Task: estimate the r2SCAN result for Si-terminated fluorite CoSi2(111) with one adsorbed Ru atom per cell (cut with its top layer 0.77 Å above the next (Co) layer, 147 Å² surface cell).
Answer: mean length of the Co–Ru bonds joining the added atoms to the substrate 2.58 Å and mean length of the Si–Ru bonds joining the added atoms to the substrate 2.34 Å